Calculated properties

Within DFT-PBEsol, AlGaInN₃ (Cc, monoclinic) is found to have an electron band mass of 0.16 m_0. GaNaSe₂ (I4̄2d, tetragonal) was studied in PET-OMat-S (machine-learned potential), where its bulk elastic modulus equals 27 GPa. Within DFT-r2SCAN, MoNb (Pm3̄m, cubic) (in the unit cell of WMo) is found to have a mean density of states in a window of roughly ±0.2 eV centred on E_F of 0.529 states/eV per atom and a mean Fermi velocity ⟨v_F⟩ of 9.196 10⁵ m/s. Within PET-MAD-S 1.6 (machine-learned potential), AuPtBa₂As₂ (P6̄m2, hexagonal) (biaxially strained by +1.5% in the (112̄0) plane, cell otherwise fixed) is found to have a ΔE vs. the undeformed cell of 4.840 meV/atom and a ⟨σ_∥⟩ (tension positive) of 1.837 GPa.